Computed values

formula & symmetry & system & functional & remark & formation energy per atom [eV/atom] & observed \\
\hline
ordered Cs$_{0.875}$Na$_{0.125}$Te & Cm & - & SG4 & - & -0.77 & - \\
Zn$_3$Cu$_2$PdHf$_3$ & P$\bar{6}$2m & - & r2SCAN & doubtful: it includes the strain energy of another functional's geometry & -0.33 & - \\
Rh$_2$CaGe$_2$ & I4/mmm & - & LDA & doubtful: it includes the strain energy of another functional's geometry & -0.84 & - \\
PdCoSi & P4/nmm & - & r2SCAN+rVV10 & doubtful: it includes the strain energy of another functional's geometry & -0.47 & - \\
MgSbSe$_2$I & C2/m & - & PET-OMat-S (machine-learned potential) & - & -0.73 & - \\
NbWSnS6 & Cm & sheet, 1 layer & rVV10 & - & -0.59 & - \\
Nb$_5$Ta$_4$Hf & P4/mmm & - & PET-OMat-S (machine-learned potential) & - & 0.03 & - \\
ThOI$_2$ & R3m & - & rVV10 & - & -2.60 & ThOI2 (phase not stated): formation enthalpy = -237.6 kcal/mol (298 K) \\
Ba$_3$AsPO$_2$Se$_6$ & P3m1 & - & r2SCAN & - & -1.60 & - \\
Ga$_3$AlN$_3$P & Pm & - & r2SCAN & - & -0.60 & - \\
Zn$_4$Sc$_5$La & P4/mmm & - & HSE06 & doubtful: it includes the strain energy of another functional's geometry & -0.30 & - \\
HfZr3Pd4Ge4 & Pm & - & r2SCAN & - & -0.93 & - \\
AuIr$_3$Y$_4$ & P4/mmm & - & OFR2 & doubtful: it includes the strain energy of another functional's geometry & -0.86 & - \\
Au$_2$Y$_3$Ge$_4$ & C2/m & - & r2SCAN-L & doubtful: it includes the strain energy of another functional's geometry & -0.72 & - \\
Ag$_5$Au$_5$Ba$_2$ & Pmmm & - & MACE-MPA-0 (machine-learned potential) & - & -0.36 & - \\
Ag$_2$Ba$_2$S$_2$Se & C2/m & - & HSE06 & - & -1.37 & - \\